{"formula": "amorphous HfO2 with 6.7 OH per nm²", "case": "band of the antisymmetric Hf-O stretch of OH bonded to two Hf (one mode per cell) at the reacting site before the step O-H* + O-HfCl3* → (O)2HfCl2* + HCl (earlier: HfCl4 binds at O-H and loses Cl as HCl), 1.2 nm² cell", "xc": "r²SCAN+rVV10", "remark": "such values missed their lab check in r2SCAN+rVV10; one small patch, and a learned potential made the glass", "harmonic normal-mode frequency [cm-1]": 515}
{"formula": "α-CaF2", "case": "sodium–fluorine defect pair (Na_{Ca}–F_{i}), in its lowest form at each charge", "xc": "HSE", "remark": "the supercell may bias an open shell's anisotropy; not checked against measurements", "lower bound over defect orientations of the formation energy change per unit tensile biaxial strain in the (001) plane, charge +1, Fermi level at VBM [meV/%]": -158, "(dE_f/dε_∥)_max over orientations, (001) biaxial strain, tension positive, q = +1, E_F = E_VBM [meV/%]": -103, "minimum ∂E_form/∂ε over orientations, uniaxial tension along [110] with lateral relaxation, charge state +1, Fermi level at E_v [meV/%]": -44, "max ∂E_form/∂ε for [110] uniaxial stress, tension positive, maximum taken over orientations, charge state q = +1, ε_F = VBM [meV/%]": -19}
{"formula": "R3m InGaZnO4 with 11.1% of the Zn atoms replaced by Sb (1.4×10²¹ cm⁻³)", "case": "crystal with Ga and Zn in separate layers, periodic array of neutral dopants, at the undoped r2SCAN lattice, site symmetry m, no spin-orbit coupling", "xc": "r²SCAN", "remark": "not checked against measurements; another form is close in energy, and other methods may prefer it", "calculated centroid of the Sb s-derived gap state above the VBM [eV]": 1.38, "calculated onset of the Sb s impurity band in the band gap, measured from the valence band top [eV]": 1.20, "calculated upper limit of the Sb s impurity level in the bandgap, referenced to the VBM [eV]": 1.44, "Sb s gap-state filling [%]": 100, "Sb s gap level, fraction on Sb [%]": 29}
{"formula": "initially bare α-Al2O3(0001), then modified (added HF: 0.7 per nm²)", "case": "recoil ejection of F from the surface, kick along the outward normal to the F atom, which has 1 F-Al bond to the surface and is outermost, 1.37 nm² cell at 0 K", "xc": "r²SCAN", "remark": "not checked against measurements", "energy required to fully detach neutral F without re-optimisation of any atomic positions [eV]": 7.31}